Simulation summary

[r2SCAN meta-GGA] γ-TiCu, +2.4% biaxial strain in the (100) plane, other dimensions held: lowest ω_opt(Γ) (< 0 if imaginary) = 165.3 1/cm